Simulation summary

1. Cs2Ga2TeS3 (space group P1): MS2 (remark: doubtful: it includes the strain energy of another functional's geometry) energy of mixing ΔE_mix (reference states: CsGaS₂ and CsGaTe₂, both in space group C2/c) 9.251 meV per atom
2. monoclinic CsGaTeS (space group Cc): PBE (remark: doubtful: the cell and its end members may not have kept one structure) energy of mixing ΔE_mix (reference states: CsGaS₂ and CsGaTe₂, both in space group C2/c) 10.15 meV per atom